Calculated properties

Task: estimate the r2SCAN+rVV10 result for Na3Pu2Cl8 (space group C2/m).
Answer: electron effective mass m_e* along the b direction 1.5 m₀

Task: estimate the DFT (r2SCAN) result for Hf2Pt4Zn3 (space group C2/m).
Answer: unscreened Drude plasma energy 4.09 eV, lowest bare plasma energy over all polarisations 2.83 eV, lowest plasmon energy 15.09 eV, solar absorptance of an opaque sample 44 %, light transmittance τ_v of a 10 nm layer 22 % and hyperbolic window width 0.00 eV

Task: estimate the DFT (r2SCAN) result for Y8Ge5Bi (space group I-4).
Answer: electric field gradient V_zz at Bi 19.4 ×10²¹ V/m², electric field gradient asymmetry η at the bismuth nucleus 0.00, size of the Bi NMR quadrupolar coupling C_Q 198 MHz and highest nuclear quadrupole resonance frequency of bismuth 33.0 MHz

Q: What does DFT (r2SCAN) give for Mg4AuZn3 (space group R-3m)?
A: The unscreened Drude plasma energy is 8.18 eV, the lowest bare plasma energy over all polarisations is 7.84 eV, the lowest plasmon energy is 11.64 eV, the −Re(ε)/Im(ε) at a wavelength of 633 nm is 3.0, the solar absorptance of an opaque sample is 13 % and the light transmittance τ_v of a 10 nm layer is 24 %.

Q: What does DFT (r2SCAN) give for NiP4V3 (space group Pm) (remark: metallic, and in good metals electrons carry most of the heat)?
A: The B/G ratio is 1.25, the longitudinal elastic wave velocity (v_l) is 7.11 km s⁻¹, the sound velocity v_T (shear mode) is 4.43 km s⁻¹, the average sound velocity is 4.88 km s⁻¹, the Debye temperature T_D is 614 K and the minimum lattice thermal conductivity κ_min is 1.6 W/m·K.

Task: estimate the r2SCAN+U result for La2NiMnO6 (space group Fm-3m).
Answer: volume per atom 11.5 Å³ per atom

Q: What does DFT (r2SCAN) give for PdSb2SrZn (space group P4/nmm)?
A: The nearest-neighbour Pd–Sb distance is 2.67 Å, the nearest-neighbour Zn–Sb distance is 2.76 Å and the nearest-neighbour Sr–Pd distance is 3.51 Å.

Q: What does DFT (r2SCAN) give for Cu4Mg9Y11 (space group Cmmm)?
A: The Fermi-level DOS projected onto Y 4d orbitals (per eV per Y atom) is 1.24 and the Fermi-level DOS projected onto Cu 3d orbitals (per eV per Cu atom) is 0.056.

Q: What does r2SCAN+rVV10 give for Cl5Ga2Sc (space group C2/c)?
A: The ΔE(VB1–VB2) is 0.06 eV.

Q: What does DFT (r2SCAN) give for Mo4W3 (space group I4/mmm)?
A: The volume per atom is 15.8 Å³ per atom.

Q: What does r2SCAN+rVV10 shifted to the HSE06 gap give for C3H8AgN5O2 (space group P21)?
A: The absorption threshold for vertical transitions at α = 1 μm⁻¹ is 3.53 eV, the theoretical onset energy in excess of the band gap E_g is 0.02 eV, the absorption threshold for vertical transitions at α = 10 μm⁻¹ is 3.92 eV, the α_dir(589 nm) is 0.00 per μm and the theoretical maximum power conversion efficiency of a 0.5 μm thick solar cell from direct absorption is 1.2 %.

Task: estimate the DFT (r2SCAN) result for Y2Ni (space group Cmc21).
Answer: average Bader volume of Y 21.2 Å^3 and average Bader volume of Ni 31.0 Å^3

Q: What does DFT (r2SCAN) give for Ba9Sr2Ca (space group P4/mmm)?
A: The E_form is -0.01 eV atom⁻¹.

Task: estimate the r2SCAN+rVV10 result for PbGa2Br8 (space group C2/m).
Answer: ΔE(VB1–VB2) 0.07 eV

Task: estimate the DFT (r2SCAN) result for PdTi2V2 (space group I4/mmm).
Answer: E_form -0.29 eV atom⁻¹

Task: estimate the DFT (r2SCAN) result for CuAgGa2 (space group R3m).
Answer: plasma frequency 8.33 eV, rms electron group velocity at E_F 11.4 ×10⁵ m/s, λ × ρ_0 8.50 ×10⁻¹⁶ Ω m², minimum plasma energy ħω_p 7.73 eV, largest intraband plasma frequency 8.62 eV and electrical resistivity times electron mean free path (ρ·λ) for transport along the best axis 7.82 ×10⁻¹⁶ Ω m²